Computed values

According to G0W0 with the Wannier-Mott model (from r²SCAN), Ba2CaP2 in Cmcm (remark: with the binding by the Wannier-Mott model) has a theoretical G0W0+BSE optical gap of 1.59 eV and a lowest direct exciton energy (G0W0+BSE) of 1.59 eV.